crystal, case, method, remark, initial-state contribution to the Ga 1s binding energy shift from the average over Ga atoms in the defect-free film [eV], "Ga 1s binding energy shift without final-state effects, relative to the same atom in the absence of the defect [eV]"
low-density a-InGaZnO4 (ρ = 5.24 g/cm³), "Ga atom (neighbours O at 1.82, 1.87, 1.88 and 1.89 Å; nearest metal Zn at 3.10 Å; 2.37 Å from the defect) at interstitial H (charge +1; as a hydroxyl; nearest metals Ga at 2.4 Å, Zn at 2.5 Å, Ga at 2.7 Å, Ga at 3.4 Å and Zn at 3.5 Å)", r²SCAN, "not checked against measurements; a learned potential made the glass; without the cell's charged background, about 0.2 eV higher per unit of positive charge; with the core hole its sign may differ", 0.20, 0.24